Simulation summary

hydroxylated wurtzite ZnO(0001) (5.6 bridging OH/nm²), surface Zn atom (bonded to 4 O; 1.2 Å below the adsorbate-free surface's top heavy atom) beside intact adsorbed H2S, coverage 0.92 per nm²
functional: HSE06 ΔSCF on r²SCAN+rVV10 geometries
remark: its lab check passed, but had no case like this; the slab has an unscreened polarization field; the slab's own field lowers the top's lines by roughly 0.2 eV against the substrate's; at best metastable, as a reacted form is lower; a bond of the surface opens
Zn 2p3/2 core-level shift with respect to the substrate line: 0.08 eV